Ba2NF in P-3m1, +4.5% biaxial strain in the (0001) plane, other dimensions held; PBE; average electronic part of the relative permittivity 5.676; long-wavelength index of refraction (isotropic average) 2.382; minimum optical phonon frequency ω_min at the Γ point (imaginary modes negative) 10.98 1/cm
2H-tungsten diselenide, ε_biax = +3% in the (0001) plane, all other strains zero; PBE+D3(BJ) (remark: doubtful); average electronic part of the relative permittivity 13.16
AlSb in F-43m; PBEsol; average electronic part of the relative permittivity 11.94; long-wavelength index of refraction (isotropic average) 3.455; Δn (ne − no) 0.000; vs observed: electronic permittivity 10 (300 K), refractive index 3.1 (at 10000 nm, 300 K, transmission and reflectance)
CdZn2S2Se in P3m1; PBEsol (remark: doubtful); average electronic part of the relative permittivity 6.676; long-wavelength index of refraction (isotropic average) 2.584